Formula; Space group; Case; Theory; Calculated E_g^dir [eV]
InGaAl2O6; C2/c; -; LDA; 1.839
CuScBaTe3; #11; (110) surface plane, 7.6 Å thick film; HISS+SOC; 1.914
LiO2; Pbca; -; PBEsol; 0.296
BiPb2ScO6; #14; (010) surface plane, 8.8 Å thick film; HSE06; 2.452